{"compound": "SiB3", "space_group": "Imma", "method": "r2SCAN", "remark": "no self-trapped carrier was found", "hole self-trapping energy [eV]": 0.00}
{"compound": "tetragonal AlBMgO4", "space_group": "I-4", "method": "r2SCAN", "hole self-trapping energy [eV]": 1.10, "depth of the self-trapped hole's level [eV]": 2.66, "depth of the level of a hole self-trapped on O [eV]": 2.66}
{"compound": "BaO", "space_group": "P63/mmc", "method": "r2SCAN", "hole self-trapping energy [eV]": 0.32, "depth of the self-trapped hole's level [eV]": 1.29}
{"compound": "weberite-type calcium pyroantimonate", "method": "r2SCAN", "hole self-trapping energy [eV]": 0.66, "depth of the self-trapped hole's level [eV]": 1.93}